DFT results

1. lithium aluminum selenide (LiAl$_{5}$Se$_{8}$) [P$\bar{4}$2m, tetragonal]: r2SCAN+rVV10 NN Al–Se separation 2.36 Å, NN Li–Se separation 2.51 Å
2. Y-Zr-Ir compound YZrIr [P$\bar{6}$2m, hexagonal]: DFT (r2SCAN) calculated E$_{g}$ 0.0 eV